Calculated properties

formula; space group; method; result
trigonal barium tantalum selenide (BaTa2Se6); P-31m; r²SCAN+rVV10; "absolute value of the nuclear quadrupole coupling constant of tantalum 943 MHz; highest Ta NQR frequency 202 MHz; EFG Vzz (Se) -2.42 ×10²¹ V/m²; (Vxx − Vyy)/Vzz at the Se site 0.26"
RbMnSbTe3; P21/m; r²SCAN+rVV10; "absolute value of the nuclear quadrupole coupling constant of manganese 7.89 MHz; highest Mn NQR frequency 2.36 MHz; EFG Vzz (Sb) -5.87 ×10²¹ V/m²; (Vxx − Vyy)/Vzz at the Sb site 0.05; absolute value of the nuclear quadrupole coupling constant of antimony 77.1 MHz; highest Sb NQR frequency 23.1 MHz"
CaCoTa2N4; Cmcm; r²SCAN; "absolute value of the nuclear quadrupole coupling constant of cobalt 54.5 MHz; highest Co NQR frequency 11.6 MHz; EFG Vzz (Ta) -6.58 ×10²¹ V/m²; (Vxx − Vyy)/Vzz at the Ta site 0.90; absolute value of the nuclear quadrupole coupling constant of tantalum 504 MHz; highest Ta NQR frequency 98.6 MHz"
orthorhombic molybdenum iron boride (Mo2Fe3B2); Cmmm; r²SCAN; "absolute value of the nuclear quadrupole coupling constant of boron 0.245 MHz; highest B NQR frequency 0.126 MHz"